1. MgSe (P42/mnm, tetragonal), biaxial ε∥ = -0.8%, (100) plane: G0W0+BSE refractive index at 589 nm with excitons 2.188; vs experiment: unstrained MgSe (phase not stated): refractive index 2.44 (at 589 nm)
2. ClO3ScSr2 (P4/nmm, tetragonal): HSE06+BSE refractive index at 589 nm with excitons 2.002
3. SiSSe (Ima2), at 8 GPa: G0W0+BSE refractive index at 589 nm with excitons 2.577
4. rock-salt BaO, +2.4% biaxial (001) strain at constant perpendicular cell length: HSE06+BSE refractive index at 589 nm with excitons 2.165; vs experiment: unstrained BaO (Fm-3m): refractive index 1.98 (at 589.3 nm, 293 K)